compound, system, theory, remark, result
the gas-phase dissociative ionization e⁻ + CoCl(tmeda) → Co(tmeda)⁺ + Cl + 2 e⁻, tmeda: tetramethylethylenediamine, r²SCAN-D4//ωB97X-D3(BJ), not checked against measurements, thermochemical reaction threshold ΔE(0 K) 9.71 eV
an O vacancy near the interface of SiO2 on Si0.75Ge0.25(001) strained to Si, "0.1 Å into the amorphous SiO2 from interface 1, total charge 0, reaction: Si-Si + H2 → Si-H + H-Si", r²SCAN, one path at one site in one model; not checked against measurements, activation energy of the forward reaction 2.16 eV; barrier height for the reverse reaction 2.69 eV; reaction energy -0.53 eV